{"formula": "C22H32N4O4", "sg": "#2", "xc": "r²SCAN+rVV10", "average Bader volume of C [Å³]": 9.1, "average Bader volume of H [Å³]": 5.6, "average Bader volume of O [Å³]": 16.8, "average Bader volume of N [Å³]": 14.0}
{"formula": "LaPd2Sb2Zr", "sg": "#164", "xc": "r²SCAN", "average Bader volume of La [Å³]": 23.6, "average Bader volume of Zr [Å³]": 15.2, "average Bader volume of Pd [Å³]": 21.0, "average Bader volume of Sb [Å³]": 27.6}
{"formula": "Hg", "sg": "#166", "xc": "r²SCAN", "average Bader volume of Hg [Å³]": 27.0}
{"formula": "Cs3GaSn4", "sg": "#59", "xc": "r²SCAN", "average Bader volume of Cs [Å³]": 43.6, "average Bader volume of Ga [Å³]": 28.0, "average Bader volume of Sn [Å³]": 45.8}
{"formula": "O19P2W5", "sg": "#4", "xc": "r²SCAN+U", "average Bader volume of W [Å³]": 8.9, "average Bader volume of P [Å³]": 2.7, "average Bader volume of O [Å³]": 15.3}
{"formula": "IrSnAs", "sg": "P21/c", "xc": "r²SCAN", "average Bader volume of Ir [Å³]": 21.1, "average Bader volume of Sn [Å³]": 20.5, "average Bader volume of As [Å³]": 19.3}
{"formula": "H6N2RbSe", "sg": "#15", "xc": "r²SCAN+rVV10", "average Bader volume of Rb [Å³]": 29.0, "average Bader volume of N [Å³]": 19.5, "average Bader volume of H [Å³]": 4.3, "average Bader volume of Se [Å³]": 36.7}
{"formula": "GdSn3", "sg": "Pm-3m", "xc": "r²SCAN", "average Bader volume of Gd [Å³]": 19.2, "average Bader volume of Sn [Å³]": 28.3}
{"formula": "CuFe8Nb3", "sg": "#160", "xc": "r²SCAN", "average Bader volume of Nb [Å³]": 14.6, "average Bader volume of Fe [Å³]": 12.6, "average Bader volume of Cu [Å³]": 13.5}
{"formula": "NaO6VW", "sg": "#8", "xc": "r²SCAN", "average Bader volume of Na [Å³]": 8.5, "average Bader volume of V [Å³]": 6.9, "average Bader volume of W [Å³]": 9.3, "average Bader volume of O [Å³]": 15.2}
{"formula": "Ca3ZnGa", "sg": "Cmcm", "xc": "r²SCAN", "average Bader volume of Ca [Å³]": 17.9, "average Bader volume of Zn [Å³]": 41.3, "average Bader volume of Ga [Å³]": 44.0}
{"formula": "MnO4Ta", "sg": "#2", "xc": "r²SCAN+U", "average Bader volume of Mn [Å³]": 8.0, "average Bader volume of Ta [Å³]": 9.1, "average Bader volume of O [Å³]": 12.3}
{"formula": "Ni5ScSn5Zr4", "sg": "#160", "xc": "r²SCAN", "average Bader volume of Sc [Å³]": 11.6, "average Bader volume of Zr [Å³]": 15.1, "average Bader volume of Ni [Å³]": 17.6, "average Bader volume of Sn [Å³]": 25.3}
{"formula": "Mg2Ni3Ga2", "sg": "R-3m", "xc": "r²SCAN", "average Bader volume of Mg [Å³]": 5.4, "average Bader volume of Ni [Å³]": 18.0, "average Bader volume of Ga [Å³]": 16.8}
{"formula": "Ra2Cu2ThSe5", "sg": "C2/m", "xc": "r²SCAN+rVV10", "average Bader volume of Ra [Å³]": 30.4, "average Bader volume of Cu [Å³]": 14.9, "average Bader volume of Th [Å³]": 21.6, "average Bader volume of Se [Å³]": 32.4}
{"formula": "cementite-type CNi3", "xc": "r²SCAN", "average Bader volume of Ni [Å³]": 9.6, "average Bader volume of C [Å³]": 7.6}
{"formula": "Br5PbRbSn", "sg": "#15", "xc": "r²SCAN+rVV10", "average Bader volume of Rb [Å³]": 29.0, "average Bader volume of Pb [Å³]": 25.8, "average Bader volume of Sn [Å³]": 25.3, "average Bader volume of Br [Å³]": 40.8}
{"formula": "IrO8S2Tl", "sg": "#147", "xc": "r²SCAN", "average Bader volume of Tl [Å³]": 30.2, "average Bader volume of Ir [Å³]": 13.3, "average Bader volume of S [Å³]": 3.6, "average Bader volume of O [Å³]": 14.2}
{"formula": "CsI4RbZn", "sg": "#11", "xc": "r²SCAN+rVV10", "average Bader volume of Cs [Å³]": 41.9, "average Bader volume of Rb [Å³]": 29.9, "average Bader volume of Zn [Å³]": 15.1, "average Bader volume of I [Å³]": 54.1}
{"formula": "AgF6Ni3O2", "sg": "#164", "xc": "r²SCAN+U", "average Bader volume of Ag [Å³]": 17.1, "average Bader volume of Ni [Å³]": 7.8, "average Bader volume of O [Å³]": 14.2, "average Bader volume of F [Å³]": 13.3}
{"formula": "Cl4ORbU", "sg": "#12", "xc": "r²SCAN+rVV10", "average Bader volume of Rb [Å³]": 26.9, "average Bader volume of U [Å³]": 16.8, "average Bader volume of O [Å³]": 16.1, "average Bader volume of Cl [Å³]": 31.6}
{"formula": "MoTi4V2", "sg": "#166", "xc": "r²SCAN", "average Bader volume of Ti [Å³]": 12.8, "average Bader volume of V [Å³]": 17.4, "average Bader volume of Mo [Å³]": 26.3}
{"formula": "CaLa2Rh4Sn3", "sg": "#115", "xc": "r²SCAN", "average Bader volume of Ca [Å³]": 12.8, "average Bader volume of La [Å³]": 23.3, "average Bader volume of Rh [Å³]": 24.0, "average Bader volume of Sn [Å³]": 22.7}
{"formula": "C12H16O3", "sg": "P-1", "xc": "r²SCAN+rVV10", "average Bader volume of C [Å³]": 9.0, "average Bader volume of H [Å³]": 5.9, "average Bader volume of O [Å³]": 15.9}